First-principles data

r2SCAN-D4/SMD//B3LYP-D4 with no outer waters run on exchange reaction HF + [NbOF(OH)₃(H₂O)]⁻ ⇌ H₂O + [NbOF₂(OH)₂(H₂O)]⁻ in aq. solution (remark: not checked against measurements, and ωB97M-V/SMD's mean absolute error on binding constants is 8.1 log units) finished: log10 equilibrium constant (25 °C) = 10.0
LDA on r2SCAN+rVV10 geometries run on a free-standing (001) film of 2 cation layers cut from monoclinic (P21/c) ZrO2, with 2 H2O taken up on each face per 27 Å² cell (remark: not checked against measurements; sensitive to the arrangement of H) finished: magnitude of the vacuum-level step across the film = 0.00 eV
r2SCAN+rVV10 run on a free-standing (011) film of 8 cation layers cut from polar orthorhombic (Pca21) Hf0.5Zr0.5O2, polar axis c, Hf and Zr in alternate planes, with 4 H2O taken up on each face per 37 Å² cell (remark: not checked against measurements) finished: E_rel of the parent crystal (reference: bulk monoclinic P21/c) = 38.7 meV per cation
LAK on r2SCAN geometries run on amorphous In-Ga-Zn-O (In:Ga:Zn = 3:1:1), O atom (bonded to 3 In; 3.30 Å from the defect) at interstitial H (charge -1; as a hydroxyl; nearest metals In at 2.7 Å, In at 2.8 Å, In at 2.9 Å, Ga at 2.9 Å and Zn at 3.1 Å) (remark: such values missed their lab check; a learned potential made the glass; it may ionize in a larger cell; metals trap two of the electrons, and in HSE06 such forms are almost never as stable as charge +1; includes a lasting rearrangement of the glass) finished: nuclear quadrupole coupling constant C_Q of ¹⁷O = 1.82 MHz
PBEsol ΔSCF on r2SCAN+rVV10 geometries run on OH-terminated m-HfO₂(1̄11) (terminal OH: 2.3 nm⁻², bridging OH: 2.3 nm⁻²), C atom (bonded to 3 C and Ru; one of 3 alike) of intact adsorbed (2,4-dimethylpentadienyl)(ethylcyclopentadienyl)ruthenium, adsorbed at an areal density of 0.76/nm² (remark: its lab check passed, but had no case like this) finished: binding energy Eb of the carbon 1s level with respect to the vacuum level of the surface without adsorbates (calibrated to one measured line) = 290.27 eV
HSE06-D3(BJ)//r2SCAN+rVV10 run on otherwise hydrogen-covered Si₀.₇₅Ge₀.₂₅(001)-(2×1) surface, epitaxially strained to the Si lattice parameter (−1.0%), reaction Ge2H6(g) → GeH3* + GeH3* (dissociative adsorption; GeH3 goes to the Ge atom and GeH3 to the Si atom) at the two atoms of one dimer (bare Si and bare Ge), 2.36 nm² supercell (remark: not checked against measurements; one random arrangement of the alloy; other bonds change too; the product isn't quite the equation's) finished: reaction energy relative to the separated reactants = -1.24 eV
ωB97M-V//ωB97X-D3(BJ) run on gas-phase dissociation AlH2(SMe)⁺ → AlH(SMe) + H⁺ (remark: not checked against measurements) finished: dissociation energy D_0 = 8.08 eV
ωB97M-V//ωB97X-D3(BJ) run on the gas-phase dissociation AlCl2Br → AlClBr + Cl (remark: not checked against measurements) finished: 0 K bond dissociation energy = 4.97 eV
r2SCAN+rVV10 run on bare Cu(111) surface, tricarbonyl(2,3-dimethylbutadiene)ruthenium adsorbed on a full inhibitor layer of aniline (bound by aniline → C6H6N* + ½ H2; 5.4 per nm²), surface cell area 1.48 nm² (remark: not checked against measurements) finished: energy change on adsorption of the intact molecule (negative if bound) = -0.48 eV
ωB97M-V without VV10//ωB97X-D3(BJ) run on gaseous Nb(NH2)2, name: diamidoniobium (remark: not checked against measurements) finished: rotationally averaged electronic polarisability in the static limit = 12.2 Å^3
HSE06 on r2SCAN geometries run on InGaZnO₄ quenched into the amorphous state at 3 K ps⁻¹, O atom (bonded to 1 In, 1 Ga and 1 Zn; 3.08 Å from the defect) at an O vacancy holding two H (charge 0; as two H on metals; the missing O was bonded to 2 In and 1 Zn; nearest metals In at 2.0 Å, In at 2.1 Å, Zn at 2.2 Å, Ga at 2.9 Å and Zn at 3.3 Å) (remark: such values missed their lab check; a learned potential made the glass) finished: nuclear quadrupole coupling constant C_Q of ¹⁷O = -3.36 MHz
r2SCAN+rVV10 run on lanthanum and silicon co-doped monoclinic ZrO₂ (P21/c) on 12.5% and 6.25% of cation sites respectively, with 3.12% of O sites vacant for charge compensation, no applied stress, one SQS realization with cell contents Zr₂₆La₄Si₂O₆₂ finished: mean Born effective charge on La atoms = 4.28 e, mean Born effective charge on Zr atoms = 5.21 e, mean Born effective charge on Si atoms = 3.82 e, mean Born effective charge on O atoms = -2.58 e
r2SCAN+rVV10 run on freestanding monolayer h-BN with Sb substituted at the B site (remark: the conduction band edge is a weakly bound state; such values missed their lab check) finished: (0/−1) level's depth below the conduction band minimum = 0.26 eV
HSE06 on r2SCAN+rVV10 geometries run on monoclinic (P21/c) HfO2 with La on 6.25% of the cation sites and Nb on 6.25% of the cation sites, clamped to the polar phase's (001) plane at -2% biaxial strain, in its own lowest orientation, one quasi-random Hf28La2Nb2O64 cell (remark: not checked against measurements) finished: theoretical band gap Eg (counting any defect levels) = 4.55 eV
LAK ΔSCF on r2SCAN geometries run on amorphous In-Ga-Zn-O (In:Ga:Zn = 3:2:1), O atom (neighbours Zn at 1.95 Å (which has 5 O), In at 2.02 Å (5 O), In at 2.34 Å (6 O); 1.89 Å from the defect) at an O vacancy (charge +2; the missing O was bonded to 3 In and 1 Ga; nearest metals In at 2.1 Å, In at 2.5 Å, In at 2.5 Å, Ga at 2.8 Å and Ga at 3.7 Å) (remark: not checked against measurements; a learned potential made the glass; without the cell's charged background, about 0.2 eV higher per unit of positive charge) finished: O 1s XPS binding energy shift vs. the mean over O atoms in the defect-free film = -0.65 eV
ωB97M-V//ωB97X-D3(BJ) run on gaseous SiF2ClBr, name: bromochlorodifluorosilane finished: vertical IP = 11.69 eV, adiabatic IE = 11.26 eV
r2SCAN+rVV10//rev-vdW-DF2 run on CH₃CH₂OH* → CH₃CHOH* + H* on Mo(110) already carrying 1.8 × 10¹⁴ CH₂CHCHCH₂/cm², supercell area of 1.12 nm² (remark: the same calculation in rev-vdW-DF2 missed its lab check on clean surfaces' barriers) finished: Ea from the adsorbed reactant = 0.68 eV, Ea of the reverse step, with the products adsorbed apart as the reference = 1.25 eV, transition-state energy relative to that on the clean surface, both referenced to the gas phase = 0.12 eV
HSE06 on r2SCAN+rVV10 geometries run on ZnO:Ca (33.3 cat%), layered hexagonal structure with the layers fixed flat, no applied stress, one SQS realization with cell contents Zn₃₂Ca₁₆O₄₈ (remark: not checked against measurements) finished: relative energy (wurtzite phase = 0) = 69.9 meV per formula unit
DFT-r2SCAN run on alpha-aluminum(III) oxide [R3̄c], V_O-mediated N_O diffusion, path: the lowest for long-range travel, charge -1 (remark: a rival form or path lies close; a doubtful electronic state; not checked against measurements) finished: lowest principal component of the activation elastic dipole tensor, transition state minus the orientation average of the ground state (positive if the crystal expands) = 3.0 eV, second-largest eigenvalue of the migration dipole tensor P_sad − ⟨Pgs⟩, ground state averaged over its orientations, positive sign for dilation = 10.1 eV, max. principal value of the migration dipole tensor, transition state minus orientational average of the ground state (> 0 for expansion) = 13.7 eV
HSE06-D3(BJ)//r2SCAN+rVV10 run on otherwise H-covered Si(001)-2×1 with rebonded SB steps, reaction NH3(g) → NH2* + H* (dissociative adsorption) at the two atoms of the upper terrace's last dimer (bare Si and bare Si), 4.73 nm² cell (remark: not checked against measurements) finished: adsorption energy of the reactant before it reacts (negative values mean binding) = -1.25 eV, reaction energy relative to the separated reactants = -2.25 eV
B3LYP-D4/C-PCM run on second intermediate in the aqueous cleavage of the Sn-O bond of Sn(CH3)(OH)2-OSn(OH)2CH3 (a cluster model of a tin-oxo resist) by oxalic acid, 3 further explicit waters, etchant at 1 mol/L, a path on which the metal first binds the new group; at this point: with the bond whole and a new group other than water on the metal finished: length of the Sn–O bond to the leaving group = 2.008 Å
DFT-r2SCAN run on amorphous In-Ga-Zn oxide (In:Ga:Zn = 2:1:1), In atom (bonded to 5 O and 1 H; to 6 O without the defect; 2.37 Å from the defect) at an O vacancy holding two H (charge +2; as one H on metal and a hydroxyl; the missing O was bonded to 3 In and 1 Zn; nearest metals Zn at 1.8 Å, In at 2.1 Å, In at 2.4 Å, In at 2.4 Å and Ga at 3.8 Å) (remark: such values missed their lab check, which had only other elements; a learned potential made the glass) finished: ¹¹⁵In quadrupole coupling C_Q (eQV_zz/h) = 219 MHz, quadrupolar asymmetry parameter ηQ = 0.78
scalar-relativistic PBE0 run on chlorine–argon neutral-atom pair in isolation, lowest-energy electronic solution found, vs. two non-interacting atoms (remark: not checked against measurements) finished: energy relative to the separated atoms at R = 1 Å = 85.93 eV, energy relative to the separated atoms at R = 1.1 Å = 55.44 eV, energy relative to the separated atoms at R = 1.2 Å = 36.58 eV, energy relative to the separated atoms at R = 1.3 Å = 24.97 eV, energy relative to the separated atoms at R = 1.4 Å = 17.84 eV, energy relative to the separated atoms at R = 1.5 Å = 12.79 eV
r2SCAN+rVV10 run on H/RuAl(110) with 16.0 H atoms nm⁻² adsorbed on the originally clean surface, 1.00 nm² supercell (remark: from a provisional projection; r2SCAN+rVV10's magnetism here may be an artefact) finished: pre-modification mean ICOHP of the back bonds to Al that survive, at surface Ru that becomes bonded to 3 added H = -1.94 eV, back-bond strength as mean ICOHP after modification, intact Ru–Al bonds of surface Ru bonded to 3 added H = -1.66 eV
DFT-HSE06 run on gamma-indium(II) selenide [R3m], As substituting for Se, 3a site, CN = 3 (In), d_avg = 2.65 Å finished: minimum As–In interatomic distance in charge state 0 = 2.59 Å, off-center distance of the As dopant, charge state 0 = 0.17 Å
r2SCAN with HSE06 band edges run on tungstia [P2₁/c], Cl interstitial (remark: a lower state may be missing; such peaks were too low in GaN) finished: peak emission energy Eem for hole capture at charge -1 (if radiative) = 1.10 eV
PBEsol ΔSCF on r2SCAN geometries run on wurtzite beryllium monoxide, vacancy-vacancy pair (V_O–V_O), charge +2, atom: Be with 3 O at 1.59 to 2.06 Å and 1 Be at 2.25 Å, 1.4 Å from the defect (remark: such values missed their lab check, which had only other elements) finished: Be 1s core-electron binding energy shift (ΔCEBE) relative to the pristine lattice = 1.02 eV
DFT-PBEsol run on asymmetric 52.2° grain boundary (5 -11 3)/(-5 -9 7) (Σ31) in fluorite NiSi2 (remark: not checked against measurements) finished: specific grain boundary energy = 0.94 J m-2
transition-state theory on HSE06-D3(BJ)//r2SCAN+rVV10 run on OH-terminated amorphous Ta₂O₅ (4.7 OH nm⁻²), reaction MoCl5 → MoCl4* + Cl* at a full inhibitor layer of (dimethylamino)trimethylsilane (bound by SiMe3(NMe2) + H* → SiC3H9* + C2H7N; 3.9 per nm²), less one molecule per cell,, 1.27 nm² slab cell, gas phase at 10 Pa (remark: not checked against measurements; a higher saddle may lie on the way; a product has no bond to the surface, and might desorb; an unconfirmed saddle; one patch of a glass that a learned potential made; the product can fall back, so it assumes a further step that takes 1 s; the slab has a lower form; with estimated vibrations) finished: log10 of the net rate per site in s⁻¹ at 250 °C, for this reaction in the absence of competing ones = -1.5, log10 of the net rate per site in s⁻¹ at 400 °C, for this reaction in the absence of competing ones = -4.0, log10 of the net rate per site in s⁻¹ at 550 °C, for this reaction in the absence of competing ones = -5.6
ωB97M(2)//PBE0-D3(BJ) run on gas-phase reaction PdMe2(tmeda) → PdMe(tmeda) + Me, tmeda: tetramethylethylenediamine (remark: not checked against measurements) finished: enthalpy of bond dissociation at 298 K = 271.3 kJ mol⁻¹
CCSD(T)//PBE0-D3(BJ) run on gas-phase reaction ZnMe(NHtBu) → ZnMe(NH2) + Me2C=CH2 (remark: not checked against measurements) finished: ΔH_298K for the reaction = 66.1 kJ mol⁻¹
r2SCAN on r2SCAN+rVV10 geometries run on pristine W(110), C atom (bonded to 3 H and C) of intact adsorbed BuOH, adsorbed at an areal density of 0.88/nm² finished: ground-state Bader charge of C = 0.01 e